Calculated properties

* SrAl₄ [I4/mmm, tetragonal], indium at the aluminum position (In_Al) (4-fold site), 1 out of 20: PBEsol DOS near E_F (about ±0.4 eV) 0.292 states/eV per atom
* CoNiSi [F4̄3m, cubic]: PBEsol (remark: doubtful) DOS near E_F (about ±0.4 eV) 1.277 states/eV per atom, spin polarization ratio near the Fermi energy -56.81 %
* HfZr₄N₅ [C2/m, monoclinic], oxygen at the nitrogen position (O_N) (site 2 of 3), 1 out of 15: PBE DOS near E_F (about ±0.4 eV) 0.319 states/eV per atom
* SnSi₃Ge₄ [P3m1, trigonal], bismuth at the germanium position (Bi_Ge) (site 3 of 4), 1 out of 16: PBEsol DOS near E_F (about ±0.4 eV) 0.132 states/eV per atom